{"formula": "Au6Ag5Ge", "sg": "Immm", "case": "(001) surface, 12.2-Å-thick slab", "xc": "DFT-HSE06", "calculated band gap [eV]": 0.00}